M-phase (P21/c) HfO₂ (010) film with 6 layers of metal ions and vacuum on both sides, at +3% biaxial strain, bare
functional: one-shot HSE06 on r²SCAN+rVV10 orbitals and geometries
remark: not checked against measurements; the k-mesh can miss a band edge
ionisation potential averaged over the two faces: 8.78 eV
depth of the conduction band minimum below the vacuum level, averaged over both faces: 3.35 eV
computed E_gap (counting any surface states): 5.43 eV

M-phase (P21/c) ZrO₂ (111) film with 5 layers of metal ions and vacuum on both sides, with 4 × (O replaced by 2 F) on each face per 49 Å² cell
functional: one-shot HSE06 on r²SCAN+rVV10 orbitals and geometries
remark: this method missed its lab check; the k-mesh can miss a band edge
ionisation energy from the bulk band edge (mean of both faces): 10.50 eV

a free-standing (001) film of 6 cation layers cut from monoclinic (P21/c) Hf0.5Zr0.5O2, Hf and Zr in alternate planes, with 1 × (O added as a peroxide) on each face per 27 Å² cell
functional: HSE06 on r²SCAN+rVV10 geometries
remark: this method missed its lab check; the k-mesh can miss a band edge
bulk-referenced ionization potential on the side with the higher vacuum level: 8.61 eV
ionization energy from the bulk VBM at the surface with the lower vacuum level: 8.27 eV